First-principles data

Zr6Tl2H (space group Fm-3m) by DFT-r2SCAN -> wavelength (dip in reflectance) 390 nm, reflectance (dip in reflectance) 42 %
BaCuP (space group Cmcm) by r2SCAN+rVV10 -> wavelength (dip in reflectance) 520 nm, reflectance (dip in reflectance) 24 %
La2Au3Al6 (space group P-62m) by DFT-r2SCAN -> wavelength (dip in reflectance) 690 nm, reflectance (dip in reflectance) 45 %
Mg3Rh3Ga2B (space group P-62m) by DFT-r2SCAN -> wavelength (dip in reflectance) 450 nm, reflectance (dip in reflectance) 49 %
Sc3Ir4P4 (space group Immm) by DFT-r2SCAN -> wavelength (dip in reflectance) 610 nm, reflectance (dip in reflectance) 41 %
La2Au4GeSi3 (space group P-4m2) by DFT-r2SCAN -> wavelength (dip in reflectance) 740 nm, reflectance (dip in reflectance) 46 %
lithium monoboride (space group P6_3/mmc) by DFT-r2SCAN -> wavelength (dip in reflectance) 480 nm, reflectance (dip in reflectance) 35 %
TaNiCu2 (space group Pmmn) by DFT-r2SCAN -> wavelength (dip in reflectance) 600 nm, reflectance (dip in reflectance) 52 %
Mg2NiZn2 (space group C2/c) by DFT-r2SCAN -> wavelength (dip in reflectance) 600 nm, reflectance (dip in reflectance) 65 %
NiAlSi (space group Pnma) by DFT-r2SCAN -> wavelength (dip in reflectance) 600 nm, reflectance (dip in reflectance) 27 %
BaSr3Ni (space group Pm-3m) by DFT-r2SCAN -> wavelength (dip in reflectance) 610 nm, reflectance (dip in reflectance) 47 %
MoNiRu2 (space group P4/mmm) by DFT-r2SCAN -> wavelength (dip in reflectance) 510 nm, reflectance (dip in reflectance) 69 %
AgAl (space group P4/nmm) by DFT-r2SCAN -> wavelength (dip in reflectance) 520 nm, reflectance (dip in reflectance) 67 %
ScHfZr4 (space group Immm) by DFT-r2SCAN -> wavelength (dip in reflectance) 600 nm, reflectance (dip in reflectance) 53 %
YAu2Zn3 (space group P6/mmm) by DFT-r2SCAN -> wavelength (dip in reflectance) 500 nm, reflectance (dip in reflectance) 42 %
Fe2RhGa (space group F-43m) by DFT-r2SCAN -> wavelength (dip in reflectance) 460 nm, reflectance (dip in reflectance) 44 %